Calculated properties

Compound	Space group	Case	Method	Remark	Result	experiment
ScSb5Se3Te6	Cm	-	HSE06+D3	-	theoretical smallest direct gap 0.901 eV	-
In4Sn	C2/m	Mg substituting for Sn, 1 in 6	r2SCAN	-	energy of substitution -0.11 eV	-
Ca3Zn2Si4	#12	-	HSE12s	-	near-Fermi-level density of states (DOS, window half-width ≈ 0.2 eV) 0.218 states/eV per atom	-
NdP	Fm-3m	(001) surface, 5.8 Å film	PBEsol+D3	doubtful: the run may have ended in a false, metastable or unconverged electronic or spin state	maximum atom-resolved spin moment 3.461 μ_B	-
CdSnBi2	#122	neutral Sn-on-Cd antisite defect, 32-atom cell, from the pure elements	LDA	doubtful: it includes the strain energy of another functional's geometry	defect formation energy -0.09 eV	-
Cr3HfTi2N6	#156	neutral N monovacancy (site 5 of 6), 48-atom cell	HSE06	-	near-Fermi-level density of states (DOS, window half-width ≈ 0.4 eV) 0.185 states/eV per atom; spin polarisation in the vicinity of the Fermi level -23.08 %; M_tot per cell 29.23 μ_B; maximum atom-resolved spin moment 2.589 μ_B	-
La3Y2	R-3m	(0001) surface, 14.6 Å film	r²SCAN+SOC	-	near-Fermi-level density of states (DOS, window half-width ≈ 0.2 eV) 1.236 states/eV per atom	-
ordered ZnTe0.25Se0.75	#166	-	sX-LDA	doubtful: it includes the strain energy of another functional's geometry	mixing enthalpy with respect to R-3m ZnTe and R-3m ZnSe 4.732 meV atom⁻¹	-
titanium aluminide (TiAl)	#156	Hf substitutional on Ti (site 1 of 5), 1 in 20	r²SCAN+SOC	-	near-Fermi-level density of states (DOS, window half-width ≈ 0.4 eV) 0.808 states/eV per atom	-
PtAu	#129	-	SG4	-	near-Fermi-level density of states (DOS, window half-width ≈ 0.4 eV) 0.895 states/eV per atom	-
V2O5	C2/m	sheet, 2 layers	LDA	-	theoretical band-gap energy 1.75 eV	V2O5 (phase not stated): optical gap = 2.2 eV (undoped)
GaAl5	#187	Sn substitutional on Ga, 1 in 4	LDA	doubtful: it includes the strain energy of another functional's geometry	energy of substitution 0.64 eV	-